| compound | symmetry | system | functional | remark | result |
|---|---|---|---|---|---|
| orthorhombic CrRu₃ | Pmmn | (001) surface, 4.6 Å film | PBEsol+DMFT | - | computed electronic band gap 0.00 eV |
| Rb2Sb2Al2O7 | P-3m1 | H substituting for O (5-fold site), 1 in 14 | PBEsol | - | M_tot per cell 1 μ_B; largest atomic spin magnetic moment 0.276 μ_B |
| hexagonal BaHfAs₂ | P6₃/mmc | (112̄0) surface, 8.0 Å film | HSE06 | - | electron affinity (EA) 2.80 eV |
| monoclinic MgCd₂Te₃ | P2₁ | neutral Te vacancy (site 3 of 3), 24-atom cell | r2SCAN | - | average outward movement of the atoms coordinating the defect site -0.170 Å; largest atomic shift in the host crystal 1.005 Å |
| Sr2Hg4In2BiSb | Cm | - | LDA | doubtful: it includes the strain energy of another functional's geometry | heat of formation -0.41 eV atom⁻¹ |
| trigonal YScCu₂O₄ | P3̄m1 | - | r2SCAN | doubtful | orientationally averaged effective hole mass (harmonic average) 4.672 m_e |
| monoclinic Be₂Cl₃I | Cm | Cu on the Be site, 1 in 12 | r2SCAN+rVV10 | - | substitution energy 2.85 eV |
| VSn3S4Te4 | P3m1 | Sb substituting for S (site 4 of 4), 1 in 12 | r2SCAN+D3(BJ) | doubtful: the cells may differ in a second way, such as a distortion that only some of them made, so their differences needn't come from the stated change | D(E) averaged from about 0.4 eV below to about 0.4 eV above EF 0.561 states/eV per atom; near-EF spin polarization 24.32 %; M_tot per cell 4.92 μ_B; largest atomic spin magnetic moment 1.716 μ_B |